Calculated properties

r2SCAN meta-GGA gives Cr$_3$Ge [Pm$\bar{3}$n] (remark: without LO-TO splitting) a highest optical phonon frequency at Γ of 330 cm-1.
r2SCAN meta-GGA gives Sr5MgO6 [C2/m] (+3% biaxial strain in the (100) plane, other dimensions held) a strain-induced change in total energy of 19.73 meV/atom and an average in-plane stress (tensile positive) of 6.224 GPa.
HSEsol predicts that MgTiCuIn [P4mm] has a mean density of states in a window of roughly ±0.2 eV centred on E$_F$ of 0.508 states/eV per atom and a Fermi velocity averaged over the Fermi surface of 4.013 10⁵ m/s.
PBEsol+D3(BJ) predicts that Zn$_7$Se$_2$S$_4$Te [Cm] (remark: doubtful: it includes the strain energy of another functional's geometry) has a ΔH$_f$ of -0.65 eV atom⁻¹.
PBEsol+DMFT gives Au3NbTe4 [P-43m] a highest long-lived on-site d-electron moment in the paramagnetic (PM) phase of 0.049 μ_B and a maximum equal-time d-shell moment of 1.745 μ_B.
HSE06 hybrid DFT predicts that MgCsN$_3$O$_6$ [R3] has a calculated electronic band gap of 4.80 eV.
r2SCAN meta-GGA gives Ge7Si [Cm] (+2.25% shear strain between [100] and [010]) a min. optical phonon freq. at Γ (imag. as negative) of 66.43 cm-1.
r2SCAN meta-GGA gives AlZn$_2$AgSO$_3$ [Cm] a mean high-frequency relative permittivity of 4.760 and a directionally averaged long-wavelength refractive index of 2.182.
BLYP+SOC predicts that L12 Co$_3$Ti (-1.2% biaxial strain in the (110) plane) has a mean density of states in a window of roughly ±0.2 eV centred on E$_F$ of 1.308 states/eV per atom, a highest spin moment of any atom of 0.993 μ_B and a magnitude of the largest atomic orbital magnetic moment of 0.053 μ_B.
RS-DDH gives Sr$_2$Ba$_2$P$_2$O [I4/mmm] (+1% biaxial strain in the (001) plane) a calculated electronic band gap of 1.44 eV.
DFT (PBEsol) predicts that CuRh$_2$Pt [Cmmm] (remark: without LO-TO splitting) has a highest optical phonon frequency at Γ of 256 cm-1.
optB86b-vdW gives Ca$_2$N$_2$F [C2/c] (+1% biaxial strain in the (001) plane) a mean density of states in a window of roughly ±0.2 eV centred on E$_F$ of 0.285 states/eV per atom.
MACE-MPA-0 (machine-learned potential) predicts that Nb$_3$TiC$_2$P$_2$ [P3m1] has a B$_0$ of 231 GPa.
r2SCAN meta-GGA gives NbRu3 [P63/mmc] (on the lattice of WRu3) a mean NN distance of 2.680 angstrom and an average Nb-site bond length (12 nearest neighbors) of 2.711 angstrom.
HSE06 hybrid DFT gives ZnRb$_2$Br$_4$ [I4/mmm] a min. optical phonon freq. at Γ (imag. as negative) of -36.59 cm-1.
DFT-LDA predicts that Bi$_2$SrO$_4$ [C2/m] has a calculated electronic band gap of 2.59 eV.
vdW-DF3-opt1 predicts that Pd2Ag2Zn [I4/mmm] has a mean density of states in a window of roughly ±0.2 eV centred on E$_F$ of 0.243 states/eV per atom.
r2SCAN meta-GGA gives CdMgSSe [P3m1] (at 2 GPa) a min. optical phonon freq. at Γ (imag. as negative) of 26.02 cm-1, a mean high-frequency relative permittivity of 4.821 and a directionally averaged long-wavelength refractive index of 2.196.
Stillinger-Weber (force field) predicts that HgZn$_2$CdSeTe$_3$ [Cm] (+2% biaxial strain in the (001) plane) (remark: without LO-TO splitting) has a highest optical phonon frequency at Γ of 283 cm-1.
DFT (PBEsol) gives InTi$_2$HfC [P4/mmm] a min. optical phonon freq. at Γ (imag. as negative) of 119.8 cm-1.
r2SCAN meta-GGA gives PtLi$_2$O$_3$ [C2/m] (at 15 GPa) a longest O–X distance (X = first-shell neighbor) of 2.064 angstrom and a volume strain ε$_V$ of -9.735 %.
DFT (PBEsol) gives Mo$_3$WN$_4$ [P3m1] a ΔH$_f$ of -0.27 eV atom⁻¹.
HISS predicts that Ga$_5$P$_4$As [R3m] has a calculated minimum direct band gap of 2.551 eV and a hole effective mass m$_h$* harmonically averaged over directions of 0.243 m_e. When GaP0.8As0.2 (alloy, F-43m) is measured, the smallest direct gap is 2.44 eV (polycrystal, 1e+17 carriers per cm³, 300 K, electroreflectance).
PET-OMAD-S (machine-learned potential) gives In$_2$ScN$_3$ [Imm2] an atomic volume of 15.1 A^3/atom.
r2SCAN meta-GGA gives WC-type ZrSe a mean density of states in a window of roughly ±0.2 eV centred on E$_F$ of 0.091 states/eV per atom.
DFT (PBEsol) gives CuK$_4$RbO$_2$S [P4/mmm] an atomic volume of 26.6 A^3/atom.
DFT-LDA gives Ba2AgCu [R3m] a mean density of states in a window of roughly ±0.2 eV centred on E$_F$ of 0.523 states/eV per atom, a Fermi velocity averaged over the Fermi surface of 4.487 10⁵ m/s, a single-crystal elastic constant C11 of 53.90 GPa, a single-crystal elastic constant C12 of 27.18 GPa, a single-crystal elastic constant C13 of 13.96 GPa and a single-crystal elastic constant C33 of 29.87 GPa.
GFN1-xTB (tight binding) gives SiGe [P$\bar{6}$m2] (+0.5% biaxial strain in the (0001) plane) an atomic volume of 23.3 A^3/atom.
HSE06 hybrid DFT predicts that AgAl2S3I [Cm] has a ΔH$_f$ of -0.95 eV atom⁻¹.
DFT-LDA predicts that Y$_3$LaTe$_4$F$_4$ [P2/m] (remark: doubtful: the gap is so narrow that the bands may be inverted) has a hole effective mass m$_h$* harmonically averaged over directions of 0.310 m_e.
DFT (PBEsol) gives CsGeI3 [R3m] a min. optical phonon freq. at Γ (imag. as negative) of 33.67 cm-1.
DFT (PBEsol) gives Zn$_2$ZrSc [Fm$\bar{3}$m] a Debye temperature Θ$_D$ from the average sound velocity of 346.1 K.